Computed values

When Nb4AuC2S (P-6m2) is calculated with DFT-PBEsol, the electron-phonon resistivity at 300 K is 37.2 micro-ohm cm.